DFT results

When the HCOOH + Cl → HCOO + HCl reaction with all species adsorbed on W(110) is calculated with rev-vdW-DF2 (remark: a lower path, on which other bonds change too, may exist), the transition-state O–H bond length for the bond being broken is 2.09 Å, the TS H···Cl distance (bond formation) is 1.32 Å, the absolute value of the transition-state imaginary frequency, frozen slab is 154 cm-1, the total net Bader charge of the adsorbed species in the TS geometry is -1.39 e and the ΔZPE‡ (forward) is -0.12 eV. When CH3OH(a) → CH3O(a) + H(a) on the Al-terminated (100) face of RuAl is calculated with rev-vdW-DF2, the transition-state O–H bond length for the bond being broken is 1.25 Å, the absolute value of the transition-state imaginary frequency, frozen slab is 1169 cm-1, the total net Bader charge of the adsorbed species in the TS geometry is -0.55 e and the ΔZPE‡ (forward) is -0.18 eV. We ran rev-vdW-DF2 on the H-transfer step from adsorbed MoO(OH) to the Mo(321) surface, MoO(OH)* → MoO2* + H* and found that its transition-state O–H bond length for the bond being broken is 1.22 Å, its absolute value of the transition-state imaginary frequency, frozen slab is 1278 cm-1, its total net Bader charge of the adsorbed species in the TS geometry is -1.37 e and its ΔZPE‡ (forward) is -0.17 eV. When OH(ads) → H(ads) + O(ads) on γ-TiAl(110) (Al-terminated) is calculated with rev-vdW-DF2, the transition-state O–H bond length for the bond being broken is 1.31 Å, the absolute value of the transition-state imaginary frequency, frozen slab is 1380 cm-1, the total net Bader charge of the adsorbed species in the TS geometry is -1.54 e and the ΔZPE‡ (forward) is -0.18 eV. When the HCOOH + F → HCOO + HF reaction with all species adsorbed on Ru(0001) is calculated with rev-vdW-DF2, the transition-state O–H bond length for the bond being broken is 1.18 Å, the TS H···F distance (bond formation) is 1.18 Å, the absolute value of the transition-state imaginary frequency, frozen slab is 139 cm-1, the total net Bader charge of the adsorbed species in the TS geometry is -0.68 e and the ΔZPE‡ (forward) is -0.06 eV. When COH(a) → CO(a) + H(a) on the Si-terminated (110) face of Mo3Si is calculated with rev-vdW-DF2, the transition-state O–H bond length for the bond being broken is 1.14 Å, the absolute value of the transition-state imaginary frequency, frozen slab is 737 cm-1, the total net Bader charge of the adsorbed species in the TS geometry is -0.39 e and the ΔZPE‡ (forward) is -0.15 eV. We ran rev-vdW-DF2 on dissociation of adsorbed CH3OH into adsorbed CH3O and an adsorbed H atom on Ni-terminated δ-Ni2Si(100) (axes b < a < c) and found that its transition-state O–H bond length for the bond being broken is 1.41 Å, its absolute value of the transition-state imaginary frequency, frozen slab is 850 cm-1, its total net Bader charge of the adsorbed species in the TS geometry is -0.46 e and its ΔZPE‡ (forward) is -0.20 eV. We ran rev-vdW-DF2 on the reaction Hdmap* → dmap* + H* on Al/Ni-terminated NiAl(110) (Hdmap: 1-dimethylamino-2-propanol, dmap: 1-dimethylamino-2-propoxide) and found that its transition-state O–H bond length for the bond being broken is 1.31 Å, its absolute value of the transition-state imaginary frequency, frozen slab is 1050 cm-1, its total net Bader charge of the adsorbed species in the TS geometry is -0.57 e and its ΔZPE‡ (forward) is -0.17 eV. We ran rev-vdW-DF2 on the reaction H2O* → OH* + H* on Si-terminated CoSi2(111) precovered with 16.1 Si per nm² (1.12 nm² cell) and found that its transition-state O–H bond length for the bond being broken is 1.27 Å, its absolute value of the transition-state imaginary frequency, frozen slab is 1224 cm-1, its total net Bader charge of the adsorbed species in the TS geometry is -0.41 e and its ΔZPE‡ (forward) is -0.11 eV. When the reaction CHOH* → HCO* + H* on Mo/N-terminated β-Mo2N(001) is calculated with rev-vdW-DF2, the transition-state O–H bond length for the bond being broken is 1.30 Å, the absolute value of the transition-state imaginary frequency, frozen slab is 1482 cm-1, the total net Bader charge of the adsorbed species in the TS geometry is -0.92 e and the ΔZPE‡ (forward) is -0.17 eV. We ran rev-vdW-DF2 on CHOH* -> HCO* + H* on PtSi(011) with Si termination, in the b < a < c setting and found that its transition-state O–H bond length for the bond being broken is 1.43 Å, its absolute value of the transition-state imaginary frequency, frozen slab is 706 cm-1, its total net Bader charge of the adsorbed species in the TS geometry is -0.48 e and its ΔZPE‡ (forward) is -0.17 eV. We ran rev-vdW-DF2 on the H2O + I → HI + OH reaction with all species adsorbed on Ir(111) and found that its transition-state O–H bond length for the bond being broken is 2.17 Å, its TS H···I distance (bond formation) is 1.67 Å, its absolute value of the transition-state imaginary frequency, frozen slab is 161 cm-1, its total net Bader charge of the adsorbed species in the TS geometry is -0.16 e and its ΔZPE‡ (forward) is -0.14 eV. We ran rev-vdW-DF2 on the reaction H2O* + O* → 2 OH* on Si-terminated C54-TiSi2(111) and found that its transition-state O–H bond length for the bond being broken is 1.15 Å, its TS H···O distance (bond formation) is 1.29 Å, its absolute value of the transition-state imaginary frequency, frozen slab is 408 cm-1, its total net Bader charge of the adsorbed species in the TS geometry is -1.56 e and its ΔZPE‡ (forward) is -0.08 eV. We ran rev-vdW-DF2 on the H-transfer step from adsorbed CH3CH2OH to the Cu(111) surface, CH3CH2OH* → CH3CH2O* + H* and found that its transition-state O–H bond length for the bond being broken is 1.41 Å, its absolute value of the transition-state imaginary frequency, frozen slab is 1236 cm-1, its total net Bader charge of the adsorbed species in the TS geometry is -0.40 e and its ΔZPE‡ (forward) is -0.21 eV. We ran rev-vdW-DF2 on CHOH(a) → HCO(a) + H(a) on the Si-terminated (10-12) face of TaSi2 (remark: the surface itself rearranges) and found that its transition-state O–H bond length for the bond being broken is 1.37 Å, its absolute value of the transition-state imaginary frequency, frozen slab is 1346 cm-1, its total net Bader charge of the adsorbed species in the TS geometry is -1.42 e and its ΔZPE‡ (forward) is -0.19 eV.